Simulation summary

Task: estimate the PET-MAD-S 1.6 (machine-learned potential) result for a substitutional K impurity at the Sr site (16-fold site) in Sr3Ag11 (No. 12) (sublattice concentration 1/6).
Answer: substitution energy E_sub 1.39 eV

Q: What does HSE06 give for a substitutional Hg impurity at the In site (site 1 of 2) in MgIn2Se4 (No. 82) (sublattice concentration 1/10) (remark: doubtful: it includes the strain energy of another functional's geometry)?
A: The substitution energy E_sub is 2.52 eV.

Task: estimate the r²SCAN+D3(BJ) result for a substitutional P impurity at the S site (site 1 of 3) in PtTa2S6 (No. 12) (sublattice concentration 1/18).
Answer: substitution energy E_sub 1.79 eV

Q: What does PET-MAD-S 1.6 (machine-learned potential) give for Rb substituting for Ba (14-fold site) in Ba5SnGe2 (Fmmm) (1 in 20)?
A: The substitution energy E_sub is 0.73 eV.

Q: What does PBEsol give for a substitutional Sn impurity at the Sb site (site 1 of 2) in ordered In0.75Ga0.25Sb (No. 5) (sublattice concentration 1/12)?
A: The substitution energy E_sub is 0.06 eV.

Q: What does r2SCAN give for a substitutional Cr impurity at the Ag site in chalcopyrite AgGaS2 (No. 122) (sublattice concentration 1/8)?
A: The substitution energy E_sub is 0.02 eV.

Task: estimate the HSE06 result for a substitutional Sr impurity at the K site (site 1 of 2) in K3LaBr6 (No. 148) (sublattice concentration 1/12) (remark: doubtful: it includes the strain energy of another functional's geometry).
Answer: substitution energy E_sub 1.04 eV

Q: What does BEEF-vdW give for Ge substituting for Fe in fcc Fe (Fm-3m) (1 in 27)?
A: The substitution energy E_sub is -0.71 eV.

Task: estimate the PET-OMat-S (machine-learned potential) result for Cu substituting for Co in CoPt7 (Fm-3m) (1 in 4).
Answer: substitution energy E_sub -0.38 eV

Q: What does r²SCAN+D3(BJ) give for a substitutional Sn impurity at the Sb site (site 1 of 3) in SbTe (No. 164) (sublattice concentration 1/24)?
A: The substitution energy E_sub is -0.42 eV.

Q: What does PBEsol give for Bi substituting for Sb in Ni2Sn2Sb (P-1) (1 in 6)?
A: The substitution energy E_sub is 0.45 eV.

Q: What does PBEsol give for a substitutional Cd impurity at the Zn site (next to 8 Sc and 6 Zn) in Sc5FeZn4 (No. 123) (sublattice concentration 1/16)?
A: The substitution energy E_sub is 0.27 eV.